Relaxed structures from a DFT study of interstitial O near the interface of amorphous Al2O3 on amorphous InGaZn4O7

They can include metastable forms and reference structures, such as a clean host or a free molecule. Learned potentials proposed many of the starting structures, and made any amorphous part.

A periodic cell (Al52Ga11In11O156Zn44, charge -2), relaxed in HSE06:
274
Lattice="11 0 0 0 11 0 0 0 25.5228" pbc="T T T"
Al 3.601 1.346 0.021
Zn 3.53 4.394 0.066
Zn 0.543 1.347 0.176
O 5.489 3.91 0.188
O 8.524 7.726 0.155
Al 10.666 4.58 0.352
Zn 2.17 6.987 0.424
Zn 10.479 7.894 0.436
Zn 5.06 8.602 0.362
Ga 6.644 0.489 0.465
O 6.993 9.719 0.544
In 7.533 5.793 0.664
O 3.183 8.843 0.782
Zn 8.58 2.3 1.417
O 5.962 7.165 1.431
O 2.936 5.599 1.454
O 3.904 1.888 1.679
O 10.411 1.567 1.803
O 6.836 1.371 2.049
O 7.716 3.994 2.047
O 10.817 4.466 2.14
O 0.854 7.582 2.086
In 7.711 8.426 2.076
In 5.655 3.196 2.312
Zn 4.413 6.487 2.418
O 8.642 6.582 2.553
Zn 2.349 8.904 2.635
Zn 1.319 5.68 2.651
Zn 10.732 10.871 2.712
O 9.52 9.35 2.832
Ga 3.021 0.997 3.05
O 1.677 10.704 2.959
Zn 0.285 2.775 3.194
O 4.713 4.827 3.389
Zn 10.438 7.683 3.511
In 8.897 4.799 3.627
O 3.758 7.903 3.64
O 6.933 9.583 3.568
O 4.375 0.039 3.804
Zn 6.301 0.631 3.799
O 2.135 2.462 3.834
O 5.717 2.506 4.333
Zn 5.281 8.932 4.418
O 1.767 5.484 4.546
Ga 8.643 10.022 4.478
O 10.287 0.141 4.667
O 10.08 3.302 4.691
In 3.195 3.956 4.832
Zn 5.688 5.667 4.846
O 0.874 8.391 4.793
O 9.871 6.29 5.024
Zn 2.513 7.3 5.092
O 7.732 0.466 5.211
Zn 0.966 10.32 5.21
O 7.517 4.981 5.255
O 6.3 7.349 5.479
O 8.917 8.637 5.639
Zn 4.258 0.479 5.694
Zn 9.388 1.56 5.777
Ga 8.084 6.891 5.806
In 0.038 4.749 6.045
O 5.259 9.858 6.122
O 2.397 0.235 6.157
In 6.467 3.195 6.168
O 4.657 4.554 6.153
In 10.697 7.934 6.537
O 1.772 3.634 6.683
O 3.284 7.844 6.789
Zn 6.729 0.062 6.9
O 5.237 1.567 6.999
Zn 1.51 1.694 6.979
O 7.933 2.044 7.25
Zn 5.312 8.279 7.192
O 10.656 1.43 7.418
O 0.714 6.336 7.392
O 0.682 9.516 7.352
Zn 2.683 9.631 7.433
O 9.649 4.509 7.649
O 8.635 7.082 7.642
Zn 4.832 5.152 8
O 6.525 4.194 8.23
Zn 2.464 6.822 8.2
Zn 9.572 2.759 8.327
O 6.704 9.834 8.433
O 5.614 6.885 8.47
Zn 10.99 10.855 8.522
Zn 4.181 1.148 8.556
Ga 2.046 3.852 8.566
Zn 7.452 5.812 8.646
O 2.489 2.071 8.793
Zn 6.871 2.414 8.904
Zn 10.517 5.655 8.931
O 3.788 10.276 8.898
O 3.23 5.139 9.044
In 8.187 8.61 9.048
O 0.582 4.054 9.618
O 9.446 10.159 9.566
O 5.597 1.42 9.95
O 2.374 7.688 9.868
O 8.594 2.186 10.083
Zn 5.658 10.281 10.117
O 1.101 10.904 10.111
O 7.572 7.05 10.276
O 10.479 6.977 10.319
Zn 5.512 7.27 10.373
Ga 8.573 0.402 10.729
In 2.804 9.578 10.669
In 2.01 1.655 10.86
Ga 1.128 7.186 11.096
O 4.76 8.852 11.222
Zn 10.715 9.777 11.196
O 3.55 3.15 11.266
Zn 3.457 5.066 11.318
O 7.195 10.437 11.326
O 6.532 3.806 11.443
Ga 5.237 2.424 11.466
Ga 8.304 3.42 11.505
Zn 0.364 4.359 11.556
O 9.458 4.801 11.736
Zn 8.928 6.955 11.696
O 3.225 0.265 11.832
O 4.952 6.146 11.906
O 9.87 0.313 12.009
O 1.165 8.786 11.986
O 1.711 5.723 12.091
O 0.678 2.549 12.174
O 9.372 8.701 12.537
Zn 6.422 5.317 12.839
Ga 10.249 1.716 13.041
O 8.479 2.338 12.996
Zn 4.631 7.829 13.001
Zn 7.703 9.63 13.028
O 5.301 1.591 13.089
Al 3.893 0.516 13.421
O 7.999 6.367 13.491
Zn 10.97 8.721 13.672
Zn 9.788 5.481 13.81
O 2.909 7.498 13.88
Zn 1.653 2.878 14.117
Al 1.908 5.9 14.083
O 6.263 8.333 14.073
Zn 4.484 3.016 14.255
O 0.533 4.537 14.265
O 3.092 4.451 14.253
O 4.156 9.975 14.311
O 2.999 1.579 14.413
O 6.321 4.122 14.431
O 0.222 6.952 14.366
Ga 7.82 3.036 14.619
O 10.963 1.606 14.659
O 1.208 9.849 14.733
O 7.215 10.564 14.676
Al 7.534 7.368 14.932
Al 2.754 8.94 14.892
O 9.218 4.063 14.955
Al 5.716 9.765 15.245
Al 0.37 0.181 15.585
O 8.873 8.048 15.838
Al 10.74 3.902 15.909
Al 8.087 0.141 16.048
O 7.802 1.843 16.003
O 1.963 6.045 16.048
O 9.749 10.537 16.016
Al 5.951 4.816 16.123
O 4.435 5.718 16.11
Al 0.355 6.755 16.14
O 4.69 3.24 16.239
Al 3.068 4.439 16.152
O 6.888 6.384 16.221
O 1.546 3.339 16.273
O 3.113 8.517 16.549
O 5.338 0.172 16.574
O 10.237 5.585 16.749
O 6.132 8.841 16.709
Al 9.74 9.029 16.951
O 0.98 0.605 17.091
O 7.398 4.183 17.09
O 0.351 8.284 17.054
Al 4.92 1.776 17.187
O 9.961 3.042 17.267
Al 3.493 6.488 17.423
Al 1.67 2.092 17.509
Al 8.061 2.604 17.619
Al 8.649 5.366 17.555
Al 6.433 7.431 17.785
Al 1.931 8.717 17.822
O 7.714 10.836 17.777
O 3.329 1.577 17.974
O 3.123 4.728 17.974
Al 6.031 10.178 17.969
O 6.237 2.303 18.314
O 5.012 6.601 18.484
O 7.791 6.572 18.577
O 2.409 7.243 18.622
O 9.552 9.421 18.691
O 2.196 10.057 18.885
O 8.918 1.833 19.029
O 1.173 2.94 18.98
Al 10.289 3.095 19.07
O 6.053 8.809 19.131
Al 8.938 0.084 19.228
O 9.158 4.536 19.154
O 5.049 0.09 19.321
Al 3.295 0.374 19.264
Al 2.53 4.183 19.508
Al 5.748 3.099 19.776
O 6.442 4.693 20.102
O 1.146 5.304 20.079
Al 5.186 5.935 20.095
Al 10.027 8.489 20.083
O 3.958 3.102 20.154
Al 8.175 5.62 20.155
O 0.747 8.402 20.216
O 10.69 0.225 20.317
Al 2.034 6.968 20.337
O 9.342 6.985 20.479
Al 1.185 10.142 20.462
Al 5.061 8.632 20.577
O 7.767 10.829 20.578
O 3.569 5.574 20.656
Al 6.094 0.319 20.806
O 2.454 0.418 20.834
O 10.547 3.025 20.936
O 3.334 8.32 20.994
O 5.902 2.029 21.183
O 5.852 7.145 21.219
Al 0.566 4.365 21.42
Al 10.742 1.433 21.669
O 9.513 9.175 21.658
O 5.314 9.986 21.665
Al 4.259 2.607 21.878
O 8.362 5.551 22.038
O 2.175 3.765 22.054
O 1.837 6.634 22.15
Al 9.023 7.294 22.195
Al 8.412 10.489 22.239
O 0.957 10.061 22.412
O 9.232 1.136 22.535
Al 3.272 5.324 22.516
Al 2.338 0.316 22.621
O 3.951 1.138 22.814
O 4.702 4.062 22.838
Al 2.982 8.049 22.76
O 1.053 1.621 22.946
O 10.775 4.806 22.963
O 7.625 7.929 23.008
O 6.851 0.291 23.052
Al 5.969 7.201 23.087
O 4.209 6.801 23.18
Al 8.943 4.585 23.349
O 10.432 7.48 23.28
O 7.536 3.378 23.409
Al 10.615 9.291 23.385
Al 5.07 10.555 23.386
Al 7.891 1.659 23.547
O 3.268 9.82 23.49
Al 0.82 6.348 23.664
Al 1.628 3.275 23.772
O 8.973 9.93 23.903
Al 6.021 4.211 24.021
O 2.26 5.087 24.095
O 5.74 8.841 24.088
O 6.533 5.867 24.216
O 1.939 7.848 24.234
Al 7.686 8.882 24.541
O 3 2.744 24.76
Al 2.111 9.554 24.997
O 5.029 0.4 25.087
O 0.385 3.176 25.104
O 9.058 4.725 25.13
O 0.289 9.508 25.103
O 8.03 1.47 25.263
O 2.155 0.321 25.433
O 0.313 6.143 25.423

A periodic cell (Al52Ga11In11O156Zn44, charge +2), relaxed in HSE06:
274
Lattice="11 0 0 0 11 0 0 0 25.5228" pbc="T T T"
Al 3.612 1.336 0.028
Zn 3.572 4.399 0.014
Zn 0.548 1.334 0.134
O 5.526 3.909 0.147
O 8.547 7.734 0.156
Al 10.683 4.583 0.347
Zn 2.246 6.954 0.345
Zn 5.101 8.642 0.349
Ga 6.657 0.501 0.433
Zn 10.51 7.9 0.365
O 7.008 9.731 0.549
In 7.549 5.815 0.616
O 3.217 8.829 0.764
Zn 8.611 2.317 1.373
O 3.01 5.609 1.424
O 6.031 7.195 1.409
O 3.957 1.847 1.693
O 10.43 1.572 1.803
O 6.838 1.399 2.024
O 7.777 4.015 2.05
O 10.86 4.476 2.149
O 0.908 7.591 2.111
In 7.758 8.445 2.07
In 5.718 3.231 2.209
Zn 4.463 6.554 2.355
Zn 1.382 5.693 2.565
O 8.73 6.635 2.614
Zn 2.402 8.88 2.583
Zn 10.709 10.903 2.714
O 9.556 9.37 2.895
Ga 3.06 0.96 3.035
O 1.69 10.669 3.021
Zn 0.328 2.774 3.148
O 4.89 4.911 3.281
Zn 10.462 7.657 3.47
In 8.943 4.828 3.632
O 6.967 9.567 3.595
Zn 6.24 0.636 3.702
O 3.843 7.937 3.657
O 2.164 2.417 3.824
O 4.368 10.978 3.888
O 5.467 2.58 4.302
O 1.99 5.442 4.449
Zn 5.366 8.939 4.459
Ga 8.672 10.02 4.507
In 3.491 3.83 4.58
O 10.184 3.353 4.732
O 10.32 0.148 4.764
Zn 5.761 5.743 4.789
O 0.938 8.365 4.878
O 7.769 0.594 4.985
Zn 1.065 10.32 4.992
O 9.977 6.281 5.064
Zn 2.621 7.301 5.058
O 7.577 5.016 5.291
O 6.329 7.368 5.578
In 0.42 4.807 5.723
O 8.908 8.641 5.732
Zn 4.152 0.312 5.775
Zn 9.442 1.628 5.818
Ga 8.125 6.879 5.898
In 6.335 3.272 6.144
O 4.62 4.699 6.074
O 2.301 0.083 6.275
O 5.461 9.865 6.277
In 10.733 7.919 6.537
Zn 6.731 0.373 6.601
O 1.785 3.537 6.697
O 3.279 7.816 6.839
O 5.1 1.582 6.908
Zn 1.501 1.634 7.01
O 7.839 2.025 7.108
Zn 5.264 8.155 7.171
O 0.616 6.14 7.404
O 10.648 1.481 7.596
Zn 2.553 9.551 7.586
O 8.796 6.889 7.73
O 0.604 9.258 7.805
Zn 4.742 5.182 7.96
O 6.338 4.115 8.15
Zn 2.349 6.784 8.211
Ga 2.048 3.803 8.527
O 5.624 6.842 8.527
O 6.92 9.25 8.546
O 7.046 10.48 8.451
Zn 4.243 1.118 8.571
Zn 0.011 10.858 8.677
Zn 9.91 2.789 8.777
Zn 7.38 5.667 8.833
O 2.563 2.08 8.914
Zn 7.04 2.467 8.874
Zn 10.354 5.604 8.898
O 3.802 10.256 8.915
O 3.165 5.124 9.082
O 8.851 4.397 9.314
In 8.916 8.256 9.386
O 0.485 3.977 9.482
O 9.503 10.16 9.773
O 2.38 7.675 9.875
O 5.661 1.491 9.969
O 8.584 2.037 10.131
O 10.465 7.061 10.226
O 1.184 0.009 10.305
O 7.597 7.052 10.425
Zn 5.598 7.383 10.399
In 2.804 9.572 10.664
Zn 5.419 10.608 10.781
Ga 8.54 0.374 10.897
In 2.195 1.724 11.009
Ga 1.089 7.254 11.079
Ga 8.445 3.688 11.163
Zn 3.474 5.186 11.205
O 6.628 3.96 11.333
O 4.719 8.851 11.303
Ga 5.392 2.592 11.423
O 3.684 3.249 11.491
Zn 0.437 4.388 11.467
Zn 10.851 10.101 11.517
O 7.167 10.384 11.45
O 3.64 0.31 11.759
O 9.617 4.947 11.88
O 4.974 6.186 11.914
Zn 8.889 6.879 11.909
O 1.187 8.816 12.027
O 1.703 5.781 12.057
O 0.712 2.623 12.165
O 9.734 0.428 12.27
O 9.411 8.627 12.622
Zn 6.431 5.311 12.819
O 8.445 2.664 12.904
Zn 4.723 7.831 13.031
O 5.644 1.653 13.114
Zn 7.792 9.58 13.108
Ga 10.173 2.001 13.194
Al 4.152 0.54 13.435
O 7.987 6.222 13.662
Zn 0.008 8.555 13.716
Zn 9.66 5.264 13.878
O 2.991 7.536 13.898
Ga 7.106 2.432 14.145
Zn 4.288 3.269 14.129
Al 2.001 6.073 14.087
O 6.344 8.329 14.12
O 3.166 1.671 14.197
Zn 1.548 2.688 14.193
O 2.7 4.426 14.247
O 0.206 6.654 14.242
O 6.161 4.072 14.349
O 4.226 9.994 14.346
O 0.209 1.222 14.432
O 10.518 3.692 14.421
O 7.197 10.653 14.627
O 1.226 9.62 14.83
Al 7.546 7.322 15.028
Al 2.846 8.925 14.967
Al 5.785 9.768 15.287
Al 0.356 10.983 15.58
O 7.801 1.893 15.773
O 9.055 7.809 15.845
Al 8.12 0.185 16.002
O 4.317 5.672 16.019
O 1.792 5.997 16
O 9.697 10.406 15.957
Al 10.753 3.756 16.148
Al 5.876 4.771 16.09
Al 0.162 6.71 16.08
O 4.574 3.22 16.169
Al 2.935 4.43 16.177
O 6.772 6.373 16.247
O 1.484 3.237 16.277
O 5.324 0.153 16.57
O 10.083 5.402 16.581
O 3.175 8.415 16.602
O 6.411 8.901 16.707
O 7.389 4.15 16.982
Al 9.719 8.959 16.985
O 0.898 0.523 17.076
Al 4.833 1.772 17.147
O 0.324 8.192 17.076
O 9.835 2.857 17.27
Al 3.508 6.477 17.433
Al 1.604 1.981 17.562
Al 7.95 2.526 17.553
Al 8.544 5.345 17.568
O 7.734 0.036 17.74
Al 6.413 7.454 17.816
O 3.053 4.72 17.947
Al 1.916 8.646 17.853
O 3.274 1.522 17.954
Al 6.089 10.248 17.997
O 6.16 2.345 18.219
O 5.02 6.54 18.442
O 7.78 6.593 18.568
O 2.413 7.186 18.632
O 9.465 9.431 18.674
O 1.079 2.936 18.939
O 2.222 10.031 18.851
O 8.772 1.903 19.121
Al 10.187 3.065 19.13
O 9.165 4.571 19.111
O 5.956 8.814 19.072
O 5.093 0.14 19.327
Al 8.941 0.143 19.259
Al 3.33 0.334 19.267
Al 2.502 4.179 19.506
Al 5.738 3.097 19.74
O 3.939 3.102 20.11
O 6.45 4.691 20.067
O 1.129 5.287 20.08
Al 5.184 5.923 20.09
O 0.725 8.409 20.136
Al 9.999 8.504 20.065
Al 8.177 5.625 20.164
O 10.67 0.25 20.258
Al 2.017 6.952 20.34
Al 1.177 10.142 20.423
O 9.325 6.998 20.467
O 3.562 5.571 20.641
Al 5.026 8.639 20.57
O 7.748 10.788 20.559
O 2.435 0.426 20.794
Al 6.105 0.343 20.872
O 10.527 3.022 20.961
O 3.301 8.327 20.978
O 5.897 2.065 21.161
O 5.846 7.157 21.185
Al 0.566 4.355 21.431
Al 10.747 1.416 21.672
O 9.529 9.183 21.65
O 5.281 9.986 21.653
Al 4.243 2.625 21.85
O 2.184 3.753 22.048
O 8.379 5.547 22.028
O 1.827 6.634 22.142
Al 9.029 7.293 22.19
Al 8.403 10.472 22.225
O 0.943 10.076 22.356
O 9.232 1.112 22.51
Al 3.278 5.332 22.505
Al 2.341 0.316 22.582
Al 2.971 8.06 22.745
O 3.948 1.144 22.777
O 4.704 4.076 22.815
O 6.832 0.316 22.986
O 1.058 1.61 22.954
O 10.789 4.812 22.971
O 7.628 7.937 22.99
Al 5.969 7.219 23.066
O 4.207 6.821 23.16
Al 8.963 4.58 23.339
O 10.43 7.489 23.288
O 7.559 3.383 23.386
Al 10.612 9.309 23.357
Al 5.053 10.562 23.372
Al 7.898 1.662 23.513
O 3.248 9.84 23.483
Al 0.815 6.348 23.652
Al 1.642 3.268 23.773
O 8.963 9.938 23.892
Al 6.044 4.218 23.971
O 2.276 5.091 24.089
O 5.753 8.864 24.072
O 6.536 5.879 24.189
O 1.931 7.864 24.218
Al 7.693 8.882 24.531
O 3.008 2.733 24.771
Al 2.119 9.564 24.996
O 5.038 0.402 25.067
O 0.393 3.173 25.105
O 9.074 4.732 25.127
O 0.295 9.539 25.076
O 8.038 1.476 25.235
O 0.344 6.147 25.433
O 2.171 0.307 25.513

A periodic cell (Al52Ga11In11O156Zn44, charge -1, net moment 1 μB), relaxed in HSE06:
274
Lattice="11 0 0 0 11 0 0 0 25.5228" pbc="T T T"
Al 3.604 1.346 0.018
Zn 3.535 4.393 0.068
Zn 0.542 1.348 0.167
O 5.495 3.917 0.186
O 8.524 7.724 0.152
Al 10.665 4.58 0.352
Zn 2.171 6.984 0.423
Zn 10.477 7.892 0.435
Zn 5.063 8.602 0.365
Ga 6.64 0.485 0.47
O 6.989 9.714 0.547
In 7.53 5.79 0.665
O 3.185 8.843 0.781
Zn 8.579 2.298 1.405
O 5.964 7.164 1.429
O 2.94 5.598 1.453
O 3.91 1.887 1.675
O 10.41 1.562 1.792
O 7.717 3.986 2.045
O 6.839 1.367 2.05
O 10.82 4.463 2.139
O 0.86 7.579 2.085
In 7.713 8.421 2.079
In 5.661 3.193 2.31
Zn 4.418 6.485 2.413
O 8.639 6.572 2.544
Zn 1.323 5.673 2.645
Zn 2.357 8.896 2.629
Zn 10.714 10.867 2.693
O 9.524 9.334 2.842
Ga 3.03 0.995 3.042
O 1.675 10.699 2.977
Zn 0.288 2.77 3.184
O 4.723 4.828 3.386
Zn 10.45 7.673 3.505
In 8.899 4.795 3.622
O 3.767 7.9 3.639
O 6.944 9.577 3.578
O 4.377 0.028 3.797
Zn 6.308 0.627 3.798
O 2.139 2.454 3.83
O 5.695 2.499 4.335
Zn 5.283 8.938 4.413
O 1.773 5.477 4.543
Ga 8.652 10.014 4.491
O 10.297 0.135 4.66
O 10.086 3.3 4.682
In 3.212 3.948 4.815
Zn 5.7 5.673 4.84
O 0.896 8.402 4.788
O 9.874 6.306 5.016
Zn 2.526 7.291 5.087
Zn 1.024 10.345 5.105
O 7.741 0.47 5.209
O 7.524 4.974 5.253
O 6.316 7.349 5.489
Zn 4.263 0.488 5.684
O 8.92 8.651 5.686
Zn 9.398 1.558 5.763
Ga 8.101 6.885 5.815
In 0.056 4.755 6.018
O 4.66 4.561 6.147
O 5.256 9.86 6.123
O 2.398 0.23 6.15
In 6.466 3.198 6.162
In 10.728 7.961 6.522
O 1.779 3.626 6.675
O 3.293 7.835 6.786
Zn 6.73 0.066 6.892
O 5.235 1.572 6.995
Zn 1.502 1.687 6.965
Zn 5.312 8.266 7.17
O 7.927 2.045 7.252
O 10.653 1.419 7.415
O 0.72 6.341 7.38
O 0.716 9.475 7.43
Zn 2.697 9.633 7.417
O 9.676 4.494 7.616
O 8.627 7.052 7.66
Zn 4.819 5.158 7.985
O 6.513 4.199 8.236
Zn 2.453 6.839 8.2
Zn 9.565 2.755 8.305
O 6.708 9.854 8.436
Zn 4.177 1.155 8.545
Ga 2.033 3.853 8.547
O 5.593 6.891 8.478
Zn 10.991 10.849 8.518
Zn 7.415 5.824 8.656
O 2.484 2.077 8.796
Zn 6.867 2.418 8.896
Zn 10.502 5.667 8.891
O 3.785 10.285 8.904
In 8.186 8.612 9.015
O 3.223 5.133 9.052
O 0.58 4.067 9.615
O 9.441 10.156 9.572
O 5.587 1.438 9.947
O 2.397 7.665 9.894
O 8.598 2.201 10.093
Zn 5.651 10.291 10.104
O 1.088 10.915 10.127
O 10.469 6.958 10.313
O 7.552 7.073 10.28
Zn 5.495 7.294 10.372
Ga 8.557 0.406 10.711
In 2.788 9.583 10.656
In 2.011 1.667 10.852
Ga 1.115 7.18 11.086
Zn 3.444 5.094 11.213
O 4.746 8.872 11.231
Zn 10.709 9.79 11.191
O 3.543 3.166 11.302
O 7.177 10.457 11.329
Ga 5.236 2.442 11.458
Ga 8.312 3.429 11.516
O 6.54 3.82 11.453
Zn 0.376 4.358 11.531
Zn 8.914 6.98 11.671
O 3.192 0.261 11.848
O 9.476 4.809 11.799
O 4.924 6.155 11.907
O 9.832 0.299 12.021
O 1.143 8.775 11.986
O 1.708 5.731 12.108
O 0.677 2.549 12.191
O 9.361 8.685 12.564
Zn 6.4 5.324 12.821
Ga 10.235 1.705 13.034
O 8.48 2.356 13.018
Zn 4.639 7.856 12.986
Zn 7.705 9.659 13.021
O 5.31 1.578 13.07
Al 3.912 0.498 13.405
O 7.958 6.366 13.508
Zn 10.97 8.7 13.662
Zn 9.736 5.545 13.791
O 2.913 7.511 13.889
Zn 1.647 2.745 14.128
Al 1.919 5.967 14.071
O 6.26 8.362 14.072
Zn 4.547 2.953 14.294
O 2.997 4.429 14.285
O 0.674 4.472 14.279
O 0.184 6.874 14.338
O 4.158 9.977 14.329
O 3.057 1.567 14.437
O 6.337 4.121 14.439
O 0.011 1.548 14.629
Ga 7.877 3.089 14.645
O 7.22 10.589 14.676
O 1.204 9.8 14.752
O 9.387 4.034 14.876
Al 7.508 7.386 14.941
Al 2.772 8.941 14.917
Al 5.729 9.786 15.251
Al 0.36 0.134 15.593
O 8.901 7.985 15.847
O 7.848 1.869 16
Al 10.785 3.897 15.995
O 1.93 6.049 16.038
O 9.733 10.511 16.002
Al 8.088 0.16 16.05
Al 5.939 4.833 16.119
O 4.383 5.689 16.06
Al 0.328 6.768 16.144
O 4.675 3.242 16.247
Al 3.034 4.417 16.202
O 6.811 6.415 16.207
O 1.542 3.3 16.303
O 5.347 0.188 16.582
O 3.121 8.482 16.569
O 6.181 8.87 16.707
O 10.253 5.563 16.762
O 7.449 4.202 17.019
Al 9.72 9.018 16.96
O 0.965 0.577 17.094
O 0.346 8.291 17.051
Al 4.915 1.78 17.21
O 9.961 3.037 17.295
Al 3.478 6.508 17.401
Al 1.659 2.051 17.551
Al 8.057 2.612 17.635
Al 8.673 5.364 17.596
Al 6.422 7.442 17.781
Al 1.926 8.714 17.844
O 7.721 10.869 17.781
O 3.326 1.566 17.987
O 3.102 4.737 17.981
Al 6.045 10.197 17.984
O 6.244 2.354 18.3
O 5.008 6.577 18.444
O 7.788 6.576 18.564
O 2.4 7.232 18.622
O 9.537 9.421 18.691
O 2.219 10.06 18.889
O 1.166 2.931 18.997
O 8.905 1.845 19.052
Al 10.282 3.09 19.108
O 6.012 8.805 19.116
Al 8.944 0.093 19.242
O 9.145 4.536 19.173
O 5.081 0.126 19.333
Al 3.321 0.37 19.289
Al 2.527 4.188 19.528
Al 5.751 3.108 19.788
O 6.439 4.708 20.092
O 1.131 5.303 20.08
Al 5.173 5.941 20.077
Al 10.022 8.496 20.086
O 3.961 3.103 20.152
Al 8.158 5.631 20.172
O 0.743 8.409 20.193
O 10.691 0.233 20.309
Al 2.025 6.966 20.339
O 9.327 6.995 20.476
Al 1.188 10.146 20.466
O 3.56 5.574 20.645
Al 5.048 8.636 20.583
O 7.768 10.817 20.578
O 2.455 0.421 20.839
Al 6.109 0.33 20.854
O 10.542 3.026 20.955
O 3.321 8.32 20.991
O 5.91 2.048 21.192
O 5.846 7.146 21.202
Al 0.562 4.371 21.433
Al 10.744 1.429 21.68
O 9.522 9.18 21.66
O 5.297 9.986 21.665
Al 4.258 2.613 21.884
O 2.176 3.768 22.049
O 8.361 5.556 22.041
O 1.831 6.634 22.148
Al 9.022 7.298 22.198
Al 8.414 10.483 22.243
O 0.952 10.066 22.406
O 9.231 1.131 22.535
Al 3.271 5.327 22.518
Al 2.339 0.318 22.628
O 3.954 1.138 22.811
O 4.702 4.072 22.834
Al 2.975 8.051 22.761
O 6.841 0.299 23.017
O 1.056 1.623 22.951
O 10.771 4.813 22.968
O 7.619 7.941 22.995
Al 5.968 7.204 23.082
O 4.207 6.806 23.169
O 10.431 7.484 23.281
O 7.535 3.381 23.404
Al 8.939 4.587 23.354
Al 10.614 9.294 23.391
Al 5.062 10.548 23.39
Al 7.885 1.661 23.539
O 3.261 9.822 23.489
Al 0.816 6.349 23.667
Al 1.633 3.279 23.775
O 8.966 9.931 23.905
Al 6.021 4.217 24.018
O 2.261 5.089 24.093
O 5.737 8.844 24.087
O 6.535 5.873 24.208
O 1.935 7.849 24.234
Al 7.684 8.878 24.543
O 3.009 2.745 24.754
Al 2.11 9.555 25.002
O 5.031 0.398 25.082
O 0.39 3.179 25.103
O 9.056 4.722 25.133
O 0.288 9.512 25.105
O 8.017 1.464 25.253
O 2.157 0.322 25.435
O 0.312 6.143 25.425
